Calculated properties

Formula & Space group & Case & Functional & Remark & Result \\
\hline
clean (110)-oriented GaP surface & - & reaction GaCl(g) → GaCl* (adsorption of a growth species), in-plane supercell area of 1.25 nm² & HSE06-D3(BJ)//r²SCAN+rVV10 & its k-points omit Γ, so the gap may be too wide & calculated thin-slab gap with surface states, substrate before adsorption 2.34 eV; energy of the highest occupied slab level before adsorption, vacuum-referenced -6.03 eV; LUMO of the slab before adsorption vs. vacuum -3.69 eV; calculated gap of the adsorbate-covered slab, surface states included 2.28 eV; highest occupied level of the slab with the molecule adsorbed, relative to vacuum -5.87 eV; LUMO of the slab with the adsorbed molecule vs. vacuum -3.59 eV \\
amorphous phase of In-Ga-Zn-O with 4:2:3 cation stoichiometry & - & O atom (neighbours Ga at 1.82 Å (which has 4 O), Ga at 1.96 Å (5 O), In at 2.09 Å (5 O)), quenched sample no. 5, free of defects, convolved with a 1 eV broadening function, energies calibrated on the observed peak of ZnO & r²SCAN with a full core hole & not checked against measurements; a learned potential made the glass & peak absorption cross section at the oxygen K edge (1st peak out of 2) 1.18 Mb; peak absorption cross section at the oxygen K edge (2nd peak out of 2) 0.74 Mb \\
Al(C2H5)2Cl adsorbed on Al/Cu-terminated θ-CuAl2(101) & - & - & detailed balance with unit sticking on r²SCAN+rVV10//rev-vdW-DF2 & the same calculation in rev-vdW-DF2 missed its lab check on binding energies & log10 of the thermal desorption rate constant k_des in s⁻¹ at 200 °C -0.1; log10 of the thermal desorption rate constant k_des in s⁻¹ at 300 °C 2.9; log10 of the thermal desorption rate constant k_des in s⁻¹ at 400 °C 5.0 \\
aqueous cleavage of the Si-C bond of Si(OH)2-CH2 in the ring Si(OH)2CH2(SiH2CH2)2 (a cluster model of SiC or SiCO) by HF & - & microsolvated with 3 more H2O, 1 mol/L etchant, alternative to the lowest pathway located, D mechanism & LC-ωPBE-D3(BJ)/SMD//B3LYP-D4 & this method missed its lab check & activation free energy at 25 °C (largest rise from the reactants or any earlier minimum) 183.6 kJ mol⁻¹ \\
O vacancy holding one H in amorphous In-Ge oxide (In:Ge = 5:1) & - & - & DD-PBE0 & a learned potential made the glass; not checked against measurements; in r2SCAN it would probably ionise first at some sites & site-to-site variation (standard deviation) of the lowest single-step migration energy, H moving among metals at charge +1 0.64 eV; standard deviation among sites of the lowest single-hop barrier for hydrogen hopping from a metal to a hydroxyl, charge state +1 0.36 eV \\
tungsten carbide & P-6m2 & Cd impurity, rich limits from the elemental reference phases or the onset of spontaneous vacancy formation, neglecting secondary compound phases & RPBE on r²SCAN geometries & the same calculation in r2SCAN missed its lab check & activation energy for W-vacancy-mediated diffusion at equilibrium under W-rich conditions, referenced to the most stable site 9.24 eV; activation energy for W-vacancy-mediated diffusion at equilibrium under C-rich conditions, referenced to the most stable site 8.84 eV \\
hydroxylated wurtzite ZnO(0001) (5.6 bridging OH/nm²) & - & surface Zn atom (bonded to 4 O; 1.2 Å below the adsorbate-free surface's top heavy atom) beside intact adsorbed pyridine, θ = 0.92 nm⁻² & HSE06 ΔSCF on r²SCAN+rVV10 geometries & the slab has an unscreened polarization field; the slab's own field lowers the top's lines by roughly 0.2 eV against the substrate's; its calibration, in a metal, may not carry over; a bond of the surface opens & binding energy Eb of the zinc 2p3/2 level with respect to the vacuum level of the surface without adsorbates (calibrated to one measured line) 1024.53 eV \\
m-hafnium oxide & - & (C_O–Ca_Hf) defect complex, charge 0, spin 1, on the O site with 3 Hf at a mean 2.08 Å, about C1 symmetry, nucleus: O with 3 Hf at 2.02 to 2.10 Å, 2.67 Å from the atom with the most spin & r²SCAN on HSE06 geometries & the sign means little, as η is near 1 & CQ(¹⁷O) -0.67 MHz \\
gas-phase dissociative ionization e⁻ + Pt(vtms)(CO)2 → Pt(CO)2⁺ + SiMe3(vinyl) + 2 e⁻ & - & vtms: vinyltrimethylsilane & ωB97M-V//ωB97X-D3(BJ) & not checked against measurements; far from the other functionals & thermodynamic threshold energy at 0 K 10.01 eV \\
Si3H8* → SiH3SiHSiH3* + H* on Ru/Si-terminated CsCl-type RuSi(110) with 12.3 O/nm² preadsorbed & - & in-plane cell area 0.97 nm² & optB88-vdW//rev-vdW-DF2 & not checked against measurements; the surface itself rearranges; the layer rearranges into a lower form than its reference; an adsorbed state may be short-lived; it may split as it lands; the layer has a lower arrangement that the search missed; the search may have missed a lower arrangement of the layer; may include a further rebuilding of the surface & ΔE_rxn (species adsorbed separately) -0.23 eV \\
MgZnO2 & Pmc21 & Ru on Zn's site, an ordered alloy & r²SCAN with HSE06 band edges & - & highest stable charge state 3 e; lower end of the stable charge-state range 0.00 e \\
silicon & - & (Zn_Si–Cr_i) defect complex, charge +1, spin 3/2, about C3v symmetry, nucleus: Si with 4 Si at 2.35 to 2.36 Å, 4.7 Å from the atom with the most spin, mean of 3 alike & r²SCAN on HSE06 geometries & may be spin-contaminated & spin density integrated over the atom's Voronoi cell 0.003 electrons \\
α-cristobalite SiO2(101) at a hydroxyl coverage of 4.9 nm⁻² (one OH per silanol Si) & - & reaction O-H* + BF3 → O-BF2* + HF (first ligand exchange), in-plane supercell area of 1.63 nm² & r²SCAN+rVV10 & - & E_HOMO (slab, vs. vacuum, before reaction) -8.31 eV; vacuum-aligned lowest empty level of the slab before the surface reaction -1.60 eV; change in outward dipole moment per cell from the initial surface to the transition state -0.40 e Å \\
antipolar Pbca phase of Hf0.5Zr0.5O2 with La substituted on 12.5% of the cation sites and 3.12% of the O sites vacant for charge compensation & - & on a (111) polar-phase template at -2% epitaxial strain, in its own energetically favored orientation, one Hf14Zr14La4O62 quasirandom configuration & r2SCAN meta-GGA & not checked against measurements & calculated VBM–CBM gap (counting any defect levels) 4.4 eV \\
amorphous Ga2O3 & - & Ga atom (with a share of the trapped electrons; neighbours O at 1.90, 1.91, 1.93 and 2.21 Å; nearest metal Ga at 2.48 Å; 1.76 Å from the defect) at an O vacancy with one H 2.6 Å away (charge -1; as H on metal; the missing O was bonded to 4 Ga; the metals nearest to the vacant site are Ga at 1.5 Å, Ga at 1.8 Å, Ga at 2.3 Å, Ga at 2.3 Å and Ga at 3.3 Å) & HSE06 on r²SCAN geometries & such values missed their lab check; a learned potential made the glass; metals trap two of the electrons & nuclear quadrupole coupling constant C_Q of ⁷¹Ga -20.8 MHz; ηQ 0.14 \\
Ga-Zn-O in the amorphous phase (Ga:Zn at. ratio 5:1) & - & O atom (bonded to 3 Ga; 2.81 Å from the defect) at an O vacancy with one H 2.2 Å away (charge -1; as H on metal; the missing O was bonded to 2 Ga and 1 Zn; the metals nearest to the vacant site are Ga at 1.4 Å, Ga at 1.6 Å, Zn at 2.4 Å, Ga at 2.7 Å and Zn at 3.1 Å) & HSE06 on r²SCAN geometries & such values missed their lab check; a learned potential made the glass; metals trap two of the electrons & ¹⁷O NMR quadrupolar coupling parameter C_Q 5.47 MHz \\
gas-phase dissociative electron attachment e⁻ + LaCl2(OSiMe3) → LaCl(OSiMe3) + Cl⁻ & - & - & PBE0-D3(BJ)//ωB97X-D3(BJ) & not checked against measurements & thermodynamic threshold energy at 0 K 1.68 eV \\
amorphous As2Se3 & - & one N2 molecule, at one cell's bottleneck, centred 2.2 Å from the nearest atom of the undisturbed glass, closest contact N to As 2.96 Å & transition-state theory on r²SCAN+rVV10 & not checked against measurements; a learned potential made the glass; a lower path may be missing; uncertain by an order of magnitude or more; a real film may be far more permeable & log₁₀[P/(mol m⁻¹ s⁻¹ Pa⁻¹)] (that cell, dilute gas, 25 °C) -30.1; log₁₀[P/(mol m⁻¹ s⁻¹ Pa⁻¹)] (that cell, dilute gas, 200 °C) -24.4; log₁₀[P/(mol m⁻¹ s⁻¹ Pa⁻¹)] (that cell, dilute gas, 400 °C) -21.5 \\
Re atom inserted into amorphous TaB2 & - & seeded in the largest open-volume sites and relaxed, site-averaged & r2SCAN meta-GGA & not checked against measurements; a learned potential made the glass; the glass settled further at some sites & incorporation energy with respect to bulk Re 0.25 eV \\
aluminum nitride & - & Cd_Al center, charge 0, spin 1/2, about C3v symmetry, nucleus: Al with 4 N at 1.89 to 1.90 Å, 2.8 Å from the atom with the most spin & HSE06 hybrid DFT & the isotropic part lacks core polarization & principal ²⁷Al hyperfine coupling of smallest magnitude 5.05 MHz; intermediate-magnitude principal value of the ²⁷Al hyperfine tensor 5.05 MHz; largest-magnitude principal value of the ²⁷Al hyperfine tensor 6.08 MHz \\
beta-silicon nitride & P6_3/m & (Si_N–Ti_Si) defect complex, charge +2, Cs symmetry, local vibrational mode: the 2nd highest of 2, mostly of atoms other than the defect's Si, in a phonon gap & r2SCAN meta-GGA & its lab check passed, but had no case like this; the ground state's spin is unsure; may lie within the host's longitudinal optical band & ν_harm(¹⁵N) − ν_harm(¹⁴N) for substitution of one N at a distance of 1.94 Å from the defect Si -15.7 cm^-1 \\
bare Ge(100), with buckled dimers (p(2×2)) & - & reaction MeOH → OMe* + H* (dissociative adsorption), 1.28 nm² cell & r²SCAN+rVV10 & - & R(H-Ge) in the transition-state geometry, new bond 1.75 angstrom; R(O-Ge) in the transition-state geometry, new bond 1.94 angstrom; TS bond length of the H–O bond that is cleaved 1.45 angstrom; lower bound on the imaginary frequency of the transition state 1112 cm^-1 \\
zirconium diboride & P6/mmm & vacancy-mediated migration of Sc, Zr-substitutional, in a pair with V_Zr, rich limits at Δμi = 0 or zero vacancy formation energy, whichever is reached first, without other compounds & optB86b-vdW on r²SCAN geometries & the same calculation in r2SCAN missed its lab check; may not be converged with the cell's size; diffusion in real samples may be far faster & activation energy for diffusion including vacancy formation in the zirconium-rich limit 11.41 eV; activation energy for diffusion including vacancy formation in the boron-rich limit 8.25 eV \\
4H-SiC & P63mc & O on C's site next to Si on C's site, 4H polytype, charge +1, spin 1/2, on the hexagonal site of C and the quasi-cubic site of C, about Cs symmetry, nucleus: C with 4 Si at 1.88 to 1.89 Å, 4.64 Å from the atom with the most spin & r²SCAN on HSE06 geometries & this charge is never the stable one; in a test radical the isotropic part was over 25% off the all-electron value & carbon-13 contact hyperfine coupling 17.1 MHz; dipolar part of the ¹³C hyperfine interaction, (A∥ − A_iso)/2 1.45 MHz \\
amorphous phase of In-Ga-Zn-O with 4:1:1 cation stoichiometry & - & O atom (neighbours In at 2.07 Å (which has 5 O), In at 2.14 Å (4 O), In at 2.20 Å (6 O); 2.36 Å from the defect) at an O vacancy (charge +2; the missing O was bonded to 4 In; nearest metals In at 2.2 Å, In at 2.5 Å, In at 2.5 Å, In at 2.6 Å and In at 3.1 Å), convolved with a 1 eV broadening function, energies calibrated on the observed peak of ZnO & r²SCAN with half a core hole & not checked against measurements; a learned potential made the glass & peak absorption cross section at the oxygen K edge (1st peak out of 3) 1.23 Mb; peak absorption cross section at the oxygen K edge (2nd peak out of 3) 0.79 Mb; absolute height of the 3rd of 3 oxygen K-edge absorption peaks 0.95 Mb \\
amorphous In-Ga-Zn oxide (In:Ga:Zn = 2:1:1) & - & In atom (with a share of the trapped electrons; neighbours O at 2.17, 2.18, 2.20, 2.37 and 2.37 Å; nearest metal In at 2.86 Å; 2.74 Å from the defect) at interstitial H (charge -1; as a hydroxyl; nearest metals Zn at 2.6 Å, Ga at 2.7 Å, In at 2.7 Å, In at 2.7 Å and Zn at 3.1 Å) & r2SCAN meta-GGA & a learned potential made the glass; it may ionize in a larger cell; metals trap two of the electrons, and in HSE06 such forms are almost never as stable as charge +1 & change in atomic-sphere s occupancy Δns (same atom, with the defect minus without) 0.10 \\
the first transition state in the aqueous cleavage of the Ge-O bond of Ge(OH)3-OSiH3 (a cluster model of SiGe's oxide) by HF2⁻ & - & no further explicit waters, etchant at 1 mol/L, associative path; at this point: Ge-F forms & ωB97M-V/SMD//B3LYP-D4 & - & Ge-O Wiberg bond order (bond to the leaving group) 0.69; IAO charge on the central Ge atom 1.76 e; IAO charge q(O) of the leaving atom -0.99 e; WBI of the forming Ge–F bond 0.15 \\
bare cubic zinc-blende ZnS(110) & - & etch step NF3(g) → F (on 1 Zn) + NF2 (on 1 S) (NF3 breaking its N-F bond), surface area of 1.22 nm² per cell & transition-state theory on r²SCAN+rVV10 & not checked against measurements & log10 of the rate per vacant site in s⁻¹ for barrier crossing from the gas phase, 1 Torr and 25 °C 0.5; log10 of the rate per vacant site in s⁻¹ for barrier crossing from the gas phase, 1 Torr and 250 °C 1.0; log10 of the rate per vacant site in s⁻¹ for barrier crossing from the gas phase, 1 Torr and 600 °C 1.5; log10 of the rate constant (s⁻¹) from the adsorbed state at 25 °C 6.9; log10 of the rate constant (s⁻¹) from the adsorbed state at 250 °C 9.0; log10 of the rate constant (s⁻¹) from the adsorbed state at 600 °C 10.2 \\
ordered Hf0.5Zr0.5O2 & Pc & (La_Zr–Si_Hf) defect complex, polar orthorhombic phase, Hf and Zr in alternate (001) planes, charge 0, spin 1/2, about C1 symmetry, nucleus: Zr with 7 O at 2.03 to 2.41 Å, 2.05 Å from the atom with the most spin & HSE06 hybrid DFT & a lower, rearranged state exists & spin density integrated over the atom's Voronoi cell -0.008 electrons; atomic s spin population ρs (PAW sphere) -0.002 electrons; d-orbital spin population in the atom's PAW sphere -0.007 electrons \\
In-Zn-O in the amorphous phase (In:Zn at. ratio 1:3) & - & Zn atom (bonded to 4 O; 3.60 Å from the defect) at interstitial H (charge +1; as a hydroxyl; nearest metals Zn at 2.4 Å, Zn at 2.5 Å, In at 2.6 Å, In at 2.7 Å and In at 2.7 Å) & r2SCAN meta-GGA & such values missed their lab check; a learned potential made the glass & ⁶⁷Zn C_Q 20.0 MHz; ηQ 0.43 \\
hafnon (hafnium silicate) & - & (B_Si–P_Si) defect complex, charge -1, spin 1/2, about C1 symmetry, nucleus: O with 1 P at 1.68 Å and 2 Hf at 2.11 to 2.14 Å, 1.68 Å from the atom with the most spin & HSE06 hybrid DFT & this charge is never the stable one & PAW-sphere p spin population of the atom 0.120 electrons \\
reactant complex of the gas-phase protolysis NiCp2 + CH3SH → Ni(CH3S)Cp + CpH & - & triplet state & ωB97X-D3(BJ) & - & r_H–C (bond formed during the reaction) 2.83 angstrom; H-C Mayer bond order (bond formed by the reaction) 0.00 \\